NaPbB5O9 [P21/c], N on O's site, site 4e at 0.43 0.63 0.73
functional: r2SCAN with HSE06 band edges
trap level E$_{t}$ − E$_{v}$ (3+/2+): 0.32 eV
trap depth E$_{c}$ − E$_{t}$ (3+/2+): 5.63 eV
trap level E$_{t}$ − E$_{v}$ (2+/+): 0.82 eV
trap depth E$_{c}$ − E$_{t}$ (2+/+): 5.13 eV
trap level E$_{t}$ − E$_{v}$ (+/0): 0.92 eV
trap depth E$_{c}$ − E$_{t}$ (+/0): 5.03 eV

Fe2TiSi [Fm-3m], Al on Si's site
functional: r2SCAN with HSE06 band edges
trap level E$_{t}$ − E$_{v}$ (0/-): 0.00 eV
trap depth E$_{c}$ − E$_{t}$ (0/-): 1.93 eV

Sb2O3 [Pccn], F on O's site, site 4c at 0.25 0.25 0.02
functional: DD-RSH-CAM
trap level E$_{t}$ − E$_{v}$ (+/-): 3.05 eV
trap depth E$_{c}$ − E$_{t}$ (+/-): 0.80 eV

BeZnSn2As4 [I-4], Li on Be's site
functional: r2SCAN with HSE06 band edges
trap level E$_{t}$ − E$_{v}$ (0/-): 0.03 eV
trap depth E$_{c}$ − E$_{t}$ (0/-): 1.12 eV

O$_{5}$Sn$_{2}$Zn [Cmcm, orthorhombic], point defect V$_\text{Sn}$
functional: r2SCAN with HSE06 band edges
remark: further charges may be stable
trap level E$_{t}$ − E$_{v}$ (-/2-): 1.94 eV
trap depth E$_{c}$ − E$_{t}$ (-/2-): 0.80 eV
trap level E$_{t}$ − E$_{v}$ (2-/3-): 2.01 eV
trap depth E$_{c}$ − E$_{t}$ (2-/3-): 0.73 eV
trap level E$_{t}$ − E$_{v}$ (3-/4-): 2.70 eV
trap depth E$_{c}$ − E$_{t}$ (3-/4-): 0.04 eV

CdMg$_{2}$S$_{2}$Se [Cmc2$_{1}$, orthorhombic], point defect Al$_\text{Mg}$
functional: HSE06 hybrid DFT
trap level E$_{t}$ − E$_{v}$ (+/0): 3.38 eV
trap depth E$_{c}$ − E$_{t}$ (+/0): 0.06 eV

2H-silver cobalt oxide [P6$_{3}$/mmc, hexagonal], point defect V$_\text{Ag}$
functional: r2SCAN with HSE06 band edges
trap level E$_{t}$ − E$_{v}$ (0/-): 1.32 eV
trap depth E$_{c}$ − E$_{t}$ (0/-): 1.44 eV

magnesium orthosilicate [Cmc2$_{1}$, orthorhombic], point defect O$_\text{i}$
functional: HSE06 hybrid DFT
trap level E$_{t}$ − E$_{v}$ (2+/0): 1.10 eV
trap depth E$_{c}$ − E$_{t}$ (2+/0): 5.64 eV
trap level E$_{t}$ − E$_{v}$ (0/-): 2.53 eV
trap depth E$_{c}$ − E$_{t}$ (0/-): 4.22 eV
trap level E$_{t}$ − E$_{v}$ (-/2-): 3.72 eV
trap depth E$_{c}$ − E$_{t}$ (-/2-): 3.03 eV